Calculated properties

At the r2SCAN+rVV10 level, the band of the symmetric C-H stretch of CH2 bonded to C and N (one mode per cell) at the reacting site after the step Si-H* + Hf(NEtMe)4 → Si-Hf(NEtMe)3* + HNEtMe on 2×1-reconstructed (100) face of silicon with one hydrogen atom chemisorbed on every dimer atom (1.2 nm² supercell) (remark: the product may have lower forms) shows a harmonic wavenumber of 2892 cm-1, an anharmonic wavenumber (Morse estimate) of 2753 cm-1 and a harmonic wavenumber with D in place of H of 2106 cm-1. At the PBEsol at r2SCAN's lattice level, C on O's site next to N on O's site in α-quartz SiO2 (space group P3221) (charge 0, C1 symmetry, local vibrational mode: the highest of 2, in a phonon gap) (remark: its lab check passed, but had no case like this) shows a harmonic wavenumber of 950 cm-1.